Calculated properties

At the HSE level, TeO₂ [C2, monoclinic] shows a calculated energy gap of 4.3 eV. Experimentally, TeO2 (α, P41212) has an optical gap of 3.75 eV.

According to HSE, Y₂ZnSi₂ [P4/mbm, tetragonal] has a calculated energy gap of 0.0 eV.

At the HSE level, CsReH₂Cl₈ [P1̄, triclinic] shows a calculated energy gap of 1.3 eV.

According to r2SCAN+rVV10, RhZr₂Te₄ [C2/m, monoclinic] has a calculated energy gap of 0.0 eV.

According to HSE, RbUO₃I [P2₁/m, monoclinic] has a calculated energy gap of 2.6 eV.

According to HSE, Sb5(PO4)6 [P1] has a calculated energy gap of 1.4 eV.

At the HSE level, LaTi4Se8 [R-3m] shows a calculated energy gap of 0.7 eV.

At the r2SCAN+U level, Am₂TiO₃ [Immm, orthorhombic] shows a calculated energy gap of 0.0 eV.

According to HSE, Cs₂YAcS₄ [P2/m, monoclinic] has a calculated energy gap of 3.2 eV.

At the r2SCAN+rVV10 level, Tl₃Cr₂PuSe₆ [C2/m, monoclinic] shows a calculated energy gap of 0.0 eV.

At the HSE level, NaAg₂NiCl₆ [P1, triclinic] shows a calculated energy gap of 0.6 eV.

At the r²SCAN level, TlAlSiO₄ [Pnma, orthorhombic] shows a calculated energy gap of 4.0 eV.

At the HSE level, NaSrTbCl₆ [P3̄1c, trigonal] (remark: 4f levels left out) shows a calculated energy gap of 6.6 eV.

According to HSE, AuSbS₂ [C2/c, monoclinic] has a calculated energy gap of 1.7 eV.

At the HSE level, K₂ScSbTe₄ [P2/m, monoclinic] shows a calculated energy gap of 1.7 eV.

At the r2SCAN+U level, FeO(SO₄) [C2/c, monoclinic] shows a calculated energy gap of 0.8 eV.

At the HSE level, NaLa(NH₂)₄ [Cc, monoclinic] shows a calculated energy gap of 4.1 eV.

According to HSE, CsKPaCl₆ [P3̄1c, trigonal] has a calculated energy gap of 3.4 eV.

According to HSE, Eu₂YbSbO₆ [P2₁/c, monoclinic] has a calculated energy gap of 1.0 eV.

At the r²SCAN level, ordered NiSe₀.₅S₀.₅ [P3m1, trigonal] shows a calculated energy gap of 0.0 eV.

According to r²SCAN, Rb₃Na₂ScF₉ [P3̄m1, trigonal] has a calculated energy gap of 0.0 eV.

According to HSE, RbSrBeBr₅ [C2/c, monoclinic] has a calculated energy gap of 5.7 eV.

According to HSE, Rb₂AsF₅ [Cmcm, orthorhombic] has a calculated energy gap of 6.6 eV.

According to r2SCAN+U, HgCoNpO₆ [C2/c, monoclinic] has a calculated energy gap of 0.9 eV.